formula; symmetry; system; functional; result
h-BN; P63/mmc; C on N's site next to Mg on B's site, at the measured lattice, charge +1, spin 1/2, about Cs symmetry; DD-PBE0 on HSE06 geometries; "N↑ − N↓ summed over all B atoms 0.02 electrons; N↑ − N↓ summed over all C atoms -0.11 electrons; N↑ − N↓ summed over all Mg atoms 0.01 electrons; N↑ − N↓ summed over all N atoms 1.08 electrons"
3C-SiC; F-43m, no. 216; B-B pair (B_{Si}–B_{C}), 3C host, spin-1/2 center in the -1 charge state, symmetry close to C_3v; PBEsol on HSE06 geometries; "N↑ − N↓ summed over all B atoms 0.51 electrons; N↑ − N↓ summed over all C atoms 0.35 electrons; N↑ − N↓ summed over all Si atoms 0.14 electrons"
GaN; -; Mn-B pair (Mn_{Ga}–B_{Ga}), charge state +2, S = 1, approximately Cs symmetry; DD-PBE0 on HSE06 geometries; "N↑ − N↓ summed over all B atoms 0.00 electrons; N↑ − N↓ summed over all Ga atoms 0.09 electrons; N↑ − N↓ summed over all Mn atoms 2.03 electrons; N↑ − N↓ summed over all N atoms -0.12 electrons"